DFT results

Cs2InBiI6 (Fm-3m), -1.5% biaxial strain in the (111) plane
functional: DFT-HSE06
computed minimum direct energy gap: 0.856 eV
strain energy per atom: 1.695 meV/atom
average in-plane stress (σxx + σyy)/2 (tensile > 0): -0.212 GPa

Li₁₀Zn₄O₉ (P4₂/nmc, No. 137), +1.5% biaxial strain in the (001) plane, other dimensions held
functional: r2SCAN+D3(BJ)-ATM
computed minimum direct energy gap: 2.893 eV

Cs₂LiGaF₆ (Fm3̄m, No. 225)
functional: DFT-HSE06
computed minimum direct energy gap: 8.368 eV

BaZnGeS₄ (P2₁/m, No. 11)
functional: DFT-HSE06
computed minimum direct energy gap: 3.066 eV
median optical transition energy: 7.450 eV

Rb₂AgCoCl₆ (P3̄m1, No. 164)
functional: B3LYP
computed minimum direct energy gap: 2.825 eV

Al₇P₅As₂ (I4̄m2, No. 119)
functional: MS-PBEl
computed minimum direct energy gap: 1.870 eV

LuAuO₂ (R3̄m, No. 166)
functional: PBEsol+D3(BJ)
computed minimum direct energy gap: 2.529 eV

SiGe3 (P-4m2)
functional: DFT-r2SCAN
computed minimum direct energy gap: 0.885 eV